Calculated properties

## CuGePS in R3m
r²SCAN results
shear modulus: 46 GPa
Young's modulus: 118 GPa

## GaSi28C3 in I-43m
B3LYP results
energy of formation: 0.18 eV/atom